DFT results

formula, symmetry, functional, alloy formation enthalpy from the I4/mmm parent compounds Ba2MgS2I2 and Sr2MgS2I2 [meV per atom]
BaSrMgS2I2, "I4mm, No. 107", MS2, 1.034